FeCo2Pt (P4/mmm, No. 123), neutral iron monovacancy, periodic cell with 32 atoms by r2SCAN -> density of states within about 0.4 eV of the Fermi level 0.734 states/eV per atom, spin polarisation near the Fermi level -66.34 %, net spin moment of the cell 55.1 μB, largest spin moment on one atom 3.225 μB
Sn3Ge5 (Cm) by HSE06 -> density of states within about 0.4 eV of the Fermi level 0.043 states/eV per atom
La4O (R-3m, No. 166), nitrogen dopant on an oxygen site, 1 out of 7 by HSE06 -> density of states within about 0.4 eV of the Fermi level 0.855 states/eV per atom
Y6In2NO (Fm-3m, No. 225), sulfur dopant on a nitrogen site, 14.3% S-doped by PBEsol -> density of states within about 0.4 eV of the Fermi level 0.468 states/eV per atom
Y2Ni4CuAs3 (P-4m2, No. 115), neutral arsenic monovacancy (4-fold site), periodic cell with 30 atoms by HSE06 (remark: doubtful: the average over energy may be far from the value at the Fermi level itself, and can even change the other way) -> density of states within about 0.4 eV of the Fermi level 0.392 states/eV per atom
Ru2Al3 (I4/mmm, No. 139), copper dopant on an aluminum site (next to 6 Al and 8 Ru), 1 out of 15 by LDA -> density of states within about 0.4 eV of the Fermi level 0.397 states/eV per atom
La4AgZn3 (P4/mmm), Mg substituting for Ag, 1 in 4 by r2SCAN -> density of states within about 0.4 eV of the Fermi level 0.901 states/eV per atom
Ti4GeN2 (Cmcm), In substituting for Ge, 1 in 6 by PBEsol -> density of states within about 0.4 eV of the Fermi level 0.490 states/eV per atom